Computed values

We ran r2SCAN+rVV10 on a surface Ru atom (bonded to 9 Ru, and to N and C of the adsorbate; 0.1 Å above the adsorbate-free surface's top heavy atom; one of 2 alike) beside intact adsorbed 1,2,4-triazole on pristine Ru(0001) (adsorbate coverage of 0.99 per nm²) and found that its shortest bond length Ru-Ru is 2.60 Å, its longest bond length Ru-Ru is 2.80 Å, its bond length Ru-N (to the adsorbate) is 2.18 Å and its bond length Ru-C (to the adsorbate) is 2.52 Å.